CuHg2AlS4 (I-4, no. 82); HSE06 hybrid DFT; calculated electronic band gap: 1.3 eV
BaIrO5 (P-1, no. 2); HSE06 hybrid DFT; calculated electronic band gap: 1.4 eV
Y2Mn3Ru3Al2B2 (Cm); r2SCAN meta-GGA; calculated electronic band gap: 0.0 eV
RbNaMn2P2 (P4/nmm, no. 129); HSE06 hybrid DFT; calculated electronic band gap: 1.8 eV
NaAuF2 (R-3m); r2SCAN meta-GGA; calculated electronic band gap: 1.9 eV
YGe3N3 (P1, no. 1); r2SCAN meta-GGA; calculated electronic band gap: 0.1 eV
LaCr3 (P21/m, no. 11); r2SCAN meta-GGA; calculated electronic band gap: 0.0 eV
K2BaTe2 (Cmc21, no. 36); r²SCAN+rVV10; calculated electronic band gap: 2.4 eV
AgCd2AlO4 (I-42m, no. 121); HSE06 hybrid DFT; calculated electronic band gap: 1.4 eV
CoGa6O (P21); r2SCAN meta-GGA; calculated electronic band gap: 0.0 eV
NaAuHfO3 (C2/m); r2SCAN meta-GGA; calculated electronic band gap: 2.3 eV
KInSn4S10 (C2/m, no. 12); HSE06 hybrid DFT; calculated electronic band gap: 2.3 eV
ZnGeC (P-3m1); r2SCAN meta-GGA; calculated electronic band gap: 0.0 eV
SrCa2BiN3 (C2/m, no. 12); HSE06 hybrid DFT; calculated electronic band gap: 0.0 eV
AuAlWO6 (C2/m, no. 12); r²SCAN+rVV10; calculated electronic band gap: 1.2 eV
SnNb2O7 (Cc, no. 9); r²SCAN+rVV10; calculated electronic band gap: 2.4 eV
Cs3AgO (Pm-3m, no. 221); HSE06 hybrid DFT; calculated electronic band gap: 0.8 eV
Li22Mg5Mn4N18 (P1, no. 1); r²SCANh; calculated electronic band gap: 0.6 eV
Tl3LuCd4Zn6Mn2Sc2S18 (P-3m1, no. 164); r2SCAN meta-GGA; calculated electronic band gap: 1.5 eV
Ga2SiTe (I-42d); HSE06 hybrid DFT; calculated electronic band gap: 1.4 eV
K2ZnP (R-3m, no. 166); HSE06 hybrid DFT; calculated electronic band gap: 1.8 eV
Sc2SnO5 (C2/c); r²SCAN+rVV10; calculated electronic band gap: 4.6 eV
Cu3FeO6 (Ia-3, no. 206); r²SCAN+U; calculated electronic band gap: 0.0 eV
RbSrSi2NH6F22 (P1, no. 1); HSE06 hybrid DFT; calculated electronic band gap: 6.8 eV